According to LAK on r2SCAN geometries, an In atom (bonded to 5 O; to 6 O without the defect; 2.32 Å from the defect) at an O vacancy with one H 2.6 Å away (charge -1; as H on metal; the missing O was bonded to 3 In; the metals nearest to the vacant site are In at 1.9 Å, In at 2.2 Å, In at 2.3 Å, In at 2.9 Å and Zn at 3.2 Å) in amorphous In-Ga-Zn oxide (In:Ga:Zn = 10:1:1) (remark: such values missed their lab check, which had only other elements; a learned potential made the glass; it may ionize in a larger cell; metals trap two of the electrons, and in HSE06 such forms are almost never as stable as charge +1) has a C_Q (e²qQ/h) of ¹¹⁵In of -205 MHz. According to ωB97X-D3(BJ), the oxidative addition RhCl₃(g) + H₂S(g) → RhH(SH)Cl₃(g) (remark: a ground state's spin is unsure) has a ΔS‡ for the triplet channel referenced to the isolated reactants (T = 298 K, p = 1 bar) of -140.9 J/(mol K) and a ΔZPVE from separated reactants to the transition state on the triplet PES of 2.2 kJ mol⁻¹. According to RPBE, W replacing Si at the Σ = 5 (310)[001] symmetrical tilt grain boundary in C1 (fluorite) CoSi<sub>2</sub> (segregant areal density 1.12 nm^-2) (remark: not checked against measurements; a lower structure may exist) has an E<sub>seg</sub> (best site, relative to the matching site in bulk CoSi<sub>2</sub>, negative if bound) of -0.50 eV. At the r2SCAN with semicore states level, an O atom (bonded to 2 In and 1 Ga at 1.91 to 2.16 Å) in amorphous mixed oxide of indium, gallium and zinc in the atomic proportions 1:4:1 (non-defective cell, melt-quench realization 4) (remark: such values missed their lab check; a learned potential made the glass) shows a nuclear quadrupole coupling constant C_Q of ¹⁷O of 3.67 MHz. At the RPBE level, Cu substituting for Al at the Σ11 (113)[1-10] symmetric tilt grain boundary of L1₂ Al<sub>3</sub>Sc (segregant areal density 0.9 nm^-2) (remark: not checked against measurements; the solute's site lies off the boundary plane) shows an E<sub>seg</sub> (best site, relative to the matching site in bulk Al<sub>3</sub>Sc, negative if bound) of 0.14 eV. At the r2SCAN ΔSCF on r2SCAN+rVV10 geometries level, a C atom (in C4H11N; bonded to 3 C and N) of reacted tBuNH2 (bonded to the surface, from which Cl came loose) on Cl-terminated Si(100)-(2×1) (one Cl per dimer atom) (surface coverage 0.85 nm⁻²) (remark: other products may be lower) shows a C 1s binding energy (referenced to the vacuum level of the adsorbate-free surface, calibrated to one measured line) of 292.08 eV. According to DD-PBE0 on HSE06 geometries, Os on Hf's site in monoclinic HfO2 (space group P21/c) (charge -1, spin 1/2, about C1 symmetry, nucleus: Hf with 7 O at 2.05 to 2.23 Å, 3.16 Å from the atom with the most spin) has a N↑ − N↓ in the atom's Voronoi cell of 0.000 electrons. According to transition-state theory with Eckart tunneling on CCSD(T)//ωB97X-D3(BJ), gas-phase ligand exchange between InF₃ and SiCl(CH₃)₃ to form InClF₂ and SiF(CH₃)₃ (remark: not checked against measurements; overstated, as the saddle lies below the reactants; its basis overbinds saddles with such heavy atoms, so the barrier is probably too low) has a log₁₀ of the rate coefficient in cm³ molecule⁻¹ s⁻¹ at 100 °C in the high-pressure limit of -9.7, a log₁₀ of the rate coefficient in cm³ molecule⁻¹ s⁻¹ at 200 °C in the high-pressure limit of -10.3, a log₁₀ of the rate coefficient in cm³ molecule⁻¹ s⁻¹ at 300 °C in the high-pressure limit of -11.0 and a log₁₀ of the rate coefficient in cm³ molecule⁻¹ s⁻¹ at 400 °C in the high-pressure limit of -11.5.